Calculated properties

crystal, space group, functional, result
orthorhombic SnGe3Se4, Pmn21, r²SCAN+rVV10, "electrons per atom (filled shells, Se 4p) 4.4; band centre from the valence band top (filled shells, Se 4p) -3.31 eV"
Ti11Ir4Zn9, Cmmm, r2SCAN meta-GGA, net spin moment (with spin-orbit coupling) 2.88 μB per formula unit
monoclinic CsRbIn2Cl4, P2/m, r²SCAN+rVV10, field gradient Vzz (Cs) 1.92 ×10²¹ V/m²; field gradient's asymmetry (Cs) 0.98; quadrupole coupling size (Cs) 0.159 MHz; highest NQR line (Cs) 0.031 MHz; field gradient Vzz (Rb) -1.16 ×10²¹ V/m²; field gradient's asymmetry (Rb) 0.71
orthorhombic MoNi5Pt6, Immm, r2SCAN meta-GGA, magnetisation 0.14 T; spin polarisation at Fermi level -25 %
orthorhombic Nb8Ga, Fmmm, r2SCAN meta-GGA, elastic constant (C11) 245 GPa; elastic constant (C12) 141 GPa; elastic constant (C13) 135 GPa; elastic constant (C22) 233 GPa; elastic constant (C23) 143 GPa; elastic constant (C33) 240 GPa
CsCoScSe3, Cmcm, r²SCAN+rVV10, field gradient Vzz (Cs) 7.72 ×10²¹ V/m²; field gradient's asymmetry (Cs) 0.53; quadrupole coupling size (Cs) 0.640 MHz; highest NQR line (Cs) 0.133 MHz; field gradient Vzz (Co) -0.82 ×10²¹ V/m²; field gradient's asymmetry (Co) 0.71
orthorhombic VCoNiPt, Pmmm, r2SCAN meta-GGA, shear modulus 122 GPa; Young's modulus 307 GPa; Poisson ratio 0.25; density 12.2 g/cm³; hydrostatic bulk modulus 207 GPa; universal anisotropy index 0.56
BaSrMnO4, I4mm, r²SCAN+U, bulk over shear modulus 1.76; longitudinal sound speed 5.92 km/s; transverse sound speed 3.37 km/s; mean sound speed 3.74 km/s; Debye temperature 465 K; minimum lattice thermal conductivity 1.2 W/(m K)